Simulation summary

Task: estimate the r²SCAN result for W3RuIr2 (P4/mmm).
Answer: interband ε2 (3 eV) 23 and interband ε2 (5 eV) 15